DFT results

crystal, space group, case, measured, theory, result
B8 FeO, P63/mmc, +4.5% uniaxial strain along [11-20], "unstrained FeO (wüstite, rock-salt, Fm-3m): density = 5.5 g/cm³", DFT-PBE, a-axis lattice constant 2.851 Å; cell parameter along the c axis 5.398 Å; calculated density 6.103 g/cm^3; mean distance to the closest neighbouring atom 2.134 Å; shortest Fe–neighbor distance in the first coordination shell 2.133 Å; longest Fe bond length in the first coordination shell 2.155 Å
PbCdSn2S4, C2/m, -0.75% biaxial strain in the (100) plane, -, DFT-PBEsol, a-axis lattice constant 13.38 Å; cell length b 4.020 Å; cell parameter along the c axis 7.021 Å; calculated density 6.126 g/cm^3; mean distance to the closest neighbouring atom 2.765 Å; shortest Cd–neighbor distance in the first coordination shell 2.743 Å